{"formula": "amorphous Ta3N5", "case": "reaction Ta-N + HCl → Ta-Cl + H-N of one molecule with one Ta-N bond, at one 1.97 Å bond picked for a low transition state, with the attacked Ta bonded to 5 N, and the leaving N to 3 Ta at angles of 100° and 135° to the bond", "xc": "PBE0-D3(BJ) on r2SCAN+rVV10 geometries", "remark": "the same calculation in r2SCAN+rVV10 missed its lab check on reaction energies; a learned potential made the glass; other bonds change too; the search is unsure in glasses with a metal; the molecule falls apart with no barrier; the attacked bond doesn't fully break", "energy of reaction from the separated gas molecule and glass, negative when energetically favored [eV]": -0.34}
{"formula": "monoclinic hafnium dioxide", "case": "O-site S next to Hf-site Y (S_O–Y_Hf), charge +1, on the O site with 3 Hf at 2.04 to 2.14 Å, atom: O with 1 S at 1.71 Å, 2 Hf at 2.12 to 2.52 Å and 1 Y at 2.23 Å, 1.7 Å from the defect", "xc": "r2SCAN", "net Bader charge on O in the ground state [e]": -1.20, "Δq_Bader(O) relative to the pristine bulk [e]": 0.09}
{"formula": "gas-phase dissociation MnCp(CO)(OH2)⁺ → Mn(CO)(OH2) + Cp⁺", "xc": "ωB97M-V//ωB97X-D3(BJ)", "remark": "not checked against measurements; spin-contaminated", "ΔE_diss(0 K) [eV]": 6.25}
{"formula": "GaN(0001) (0.75 ML OH and 0.25 ML H2O filling the Ga top sites) + 5.7 HF adsorbed per nm²", "case": "reaction HF(g) → HF(surface, split or whole), 1.05 nm² cell", "xc": "RPBE//r2SCAN+rVV10", "remark": "not checked against measurements; a rebuilt layer, which a real surface needn't reach; the polar slab has an unscreened field; the starting surface has a lower form", "mean ΔE_rxn from zero up to this coverage [eV]": -0.95, "mean energy of reaction for raising the coverage from 3.8 per nm² to this value [eV]": -0.53}
{"formula": "adsorbate-free monoclinic ZrO2(-111)", "case": "etch step ClF3(g) → ClF2 (on 1 O) + F (on 1 Zr) (ClF3 breaking its Cl-F bond), 1.33 nm² cell", "xc": "HSE06-D3(BJ)//r2SCAN+rVV10", "remark": "other bonds change too", "theoretical thin-slab energy gap at the reaction saddle point, taking surface states into account [eV]": 3.87}
{"formula": "near-interface Hf-O bond in amorphous HfO2 on 1L MoS2", "case": "2.1 Å into the amorphous HfO2 from interface 1, total charge 0, reaction: Hf-O + HF → Hf-F + H-O", "xc": "RPBE", "remark": "one path at one site in one model; a doubtful saddle; no saddle lies above both ends; not checked against measurements", "ΔE_TS vs. neutral site + HF(g) [eV]": 1.15}
{"formula": "amorphous indium gallium oxide with an atomic In:Ga ratio of 2:1", "case": "O atom (bonded to 2 In and 1 Ga; 2.77 Å from the defect) at an O vacancy (charge +2; the missing O was bonded to 3 In and 1 Ga; nearest metals In at 2.4 Å, Ga at 2.5 Å, In at 2.5 Å, In at 2.6 Å and Ga at 3.3 Å)", "xc": "LAK on r2SCAN geometries", "remark": "such values missed their lab check; a learned potential made the glass; includes a lasting rearrangement of the glass", "oxygen-17 quadrupolar coupling C_Q [MHz]": 3.70}
{"formula": "intermediate in the aqueous cleavage of the Si-O bond of Si(OH)3-OSi(NH2)3 (a cluster model of silicon oxynitride) by F⁻", "case": "3 further explicit waters, etchant at 1 mol/L, associative path; at this point: adduct", "xc": "B3LYP-D4/C-PCM", "Si–O(leaving group) distance [Å]": 1.712, "Si–F bond distance (new bond) [Å]": 1.768, "∠(new ligand–central atom–leaving group) [deg]": 177}